Simulation summary

crystal & symmetry & system & theory & remark & result \\
\hline
beta-Si3N4 & P63/m & Ge on N's site, on the N site with 3 Si neighbours at a mean 1.74 Å, net spin 0 μB at charge +3 and 1 μB at charge +2, in a metastable form at charge +2 & HISS & it has rearranged away from the named sites; one charge is never the lowest (negative U) & mass-weighted structural difference ΔQ = (Σ m$_i$ ΔR_i²)^½ between charge states +3 and +2 4.73 amu^½ Å; largest single-atom relaxation between charge states +3 and +2 0.51 angstrom \\
hexagonal GaN & - & N vacancy defect, total magnetic moment 0 μB for q = +3 and 1 μB for q = +2 & HSE06 hybrid DFT & one charge is never the lowest (negative U) & mass-weighted structural difference ΔQ = (Σ m$_i$ ΔR_i²)^½ between charge states +3 and +2 3.84 amu^½ Å; largest single-atom relaxation between charge states +3 and +2 0.22 angstrom \\
m-HfO$_2$ & - & S-for-O substitution, O site type: 3 × Hf at mean 2.08 Å, spin polarization 0 μB at q = +6 and 1 μB at q = +5, metastable minimum used for q = +6 & HISS & it has rearranged away from the named sites; the same atoms are lower as another defect; one charge is never the lowest (negative U); an unsure charge correction & mass-weighted structural difference ΔQ = (Σ m$_i$ ΔR_i²)^½ between charge states +6 and +5 5.90 amu^½ Å; largest single-atom relaxation between charge states +6 and +5 0.78 angstrom \\
low quartz (SiO$_2$) & - & B-for-Si substitution, total magnetic moment 2 μB for q = +1 and 1 μB for q = 0, metastable configuration at q = 0 & HSE06 hybrid DFT & the same atoms are lower as another defect & mass-weighted structural difference ΔQ = (Σ m$_i$ ΔR_i²)^½ between charge states +1 and 0 2.89 amu^½ Å; largest single-atom relaxation between charge states +1 and 0 0.35 angstrom \\
diamond cubic Si & - & substitutional Te atom, total magnetic moment 1 μB for q = +1 and 0 μB for q = 0 & DD-r²SCAN & - & mass-weighted structural difference ΔQ = (Σ m$_i$ ΔR_i²)^½ between charge states +1 and 0 0.31 amu^½ Å; largest single-atom relaxation between charge states +1 and 0 0.02 angstrom \\
InGaZnO4 & P2/m & Li on Zn's site next to a vacancy of O, with its cations ordered, on the O site with 3 In + 1 Zn neighbours at a mean 2.12 Å, net spin 0 μB at charge +1 and 1 μB at charge 0, in a metastable form at charge +1 & HSE06 hybrid DFT & one charge is never the lowest (negative U) & mass-weighted structural difference ΔQ = (Σ m$_i$ ΔR_i²)^½ between charge states +1 and 0 3.84 amu^½ Å; largest single-atom relaxation between charge states +1 and 0 0.17 angstrom \\
4H-SiC & P63mc & interstitial C, net spin 0 μB at charge +2 and 1 μB at charge +1 & HSE06 hybrid DFT & - & mass-weighted structural difference ΔQ = (Σ m$_i$ ΔR_i²)^½ between charge states +2 and +1 1.07 amu^½ Å; largest single-atom relaxation between charge states +2 and +1 0.09 angstrom \\